Calculated properties

Y₅Rh₂Pd (Fmmm), neutral yttrium on the rhodium site, 32-atom cell, from the pure elements by PBEsol (remark: doubtful: it relaxed to a cell whose proportions differ from the given one's by over 8%) → defect formation enthalpy ΔH_f 3.9 eV
ordered Ge₀.₃Si₀.₇ (I4̄m2), neutral silicon vacancy defect (site 1 of 4), 50-atom cell, Si-rich by LDA (remark: doubtful: it includes the strain energy of another functional's geometry) → defect formation enthalpy ΔH_f 4.0 eV
ordered Zr₀.₄Ti₀.₆N (Immm), neutral interstitial boron, 50-atom cell, from the pure elements by HSE06 (remark: doubtful: it includes the strain energy of another functional's geometry) → defect formation enthalpy ΔH_f 3.3 eV
Sc2AgGa2 (P4/mbm), neutral H interstitial, 30-atom cell, from the pure elements by PET-OMAD-S (machine-learned potential) → defect formation enthalpy ΔH_f -0.6 eV
CaLaAuGe (F4̄3m), neutral interstitial germanium, 32-atom cell, from the pure elements by r²SCAN → defect formation enthalpy ΔH_f 1.7 eV
CoAl3 (Cmcm), neutral Co vacancy, 24-atom cell, Al-rich by PET-MAD-S 1.6 (machine-learned potential) → defect formation enthalpy ΔH_f 0.6 eV
ScNi₄Cu (F4̄3m), neutral copper on the scandium site, 24-atom cell, from the pure elements by OFR2 → defect formation enthalpy ΔH_f 3.2 eV
Hf₄NbN₄ (I4/m), neutral niobium vacancy defect, 36-atom cell, from the pure elements by r²SCAN → defect formation enthalpy ΔH_f 1.8 eV
Ir₃Co (Pmmm), neutral iridium vacancy defect (next to 4 Co and 8 Ir), 32-atom cell, Ir-rich by PBEsol → defect formation enthalpy ΔH_f 2.2 eV
Hf₃Zr₄VN₈ (R3̄m), neutral zirconium vacancy defect (site 2 of 2), 32-atom cell, from the pure elements by PBEsol → defect formation enthalpy ΔH_f 2.4 eV
Ti₅NbC₂N₄ (P3m1), neutral nitrogen vacancy defect (site 1 of 4), 48-atom cell, from the pure elements by PBEsol → defect formation enthalpy ΔH_f 2.2 eV
TiNb₄TaC₆ (P1), neutral niobium vacancy defect (site 1 of 4), 36-atom cell, from the pure elements by LDA (remark: doubtful: it includes the strain energy of another functional's geometry) → defect formation enthalpy ΔH_f 5.8 eV